Formula	Symmetry	Case	Method	Remark	Result
ScTe4	P4/mcc	-	r2SCAN meta-GGA	-	compression modulus 25 GPa
Al₃CoNb₂	R3̄m	-	DFT (PBEsol)	-	atomic volume 14.5 Å³/atom
AlCu₃	P6₃/mmc	-	MS-PBEl	-	atomic volume 12.0 Å³/atom
Cl₄H₂Sn₂	P2₁/c	at p = 1.5 GPa	DD-RSH-CAM	-	computed direct gap Eg,dir 5.425 eV
IrMo₃Ta₄	Pmmm	-	PET-MAD-S 1.6 (machine-learned potential)	without LO-TO splitting	top zone-centre optical mode 239 cm-1
Co₃Fe₃Pt₂	Fmmm	-	PBEsol+DMFT	-	largest persistent d-electron local moment in the paramagnet 2.258 μB; largest instantaneous d-shell magnetic moment 2.628 μB
AuSi₂	Pbca	-	DFT (PBEsol)	-	atomic volume 17.1 Å³/atom
AlBNP	C2/m	at the lattice parameters of GaBNP	r2SCAN meta-GGA	-	me* 0.47 m₀